First-principles data

| compound | symmetry | system | method | Mn²⁺ emission energy (r2SCAN+U) [eV] |
|---|---|---|---|---|
| Ca2O6TeZn | P2_1/c, #14 | - | r2SCAN+U, scaled to measurement | 1.91 |
| K2O6Si2Zn | C222_1, #20 | ion: Mn2+ | r2SCAN+U, scaled to measurement | 2.26 |